First-principles data

When BaV$_2$As$_2$O$_{11}$ in R$\bar{3}$m, no. 166 is calculated with DFT-r2SCAN (remark: doubtful), the hole mass (harmonic mean over directions) is 1.585 m_e.
When FeNi$_2$Te$_4$ in C2/m, no. 12 (under biaxial strain of +3% in the (001) plane, other dimensions fixed) is calculated with PBEsol+DMFT, the largest lasting moment of a d shell in the paramagnet is 1.732 μB, the largest instantaneous moment of a d shell is 2.283 μB and the mass enhancement of the quasiparticles is 2.442.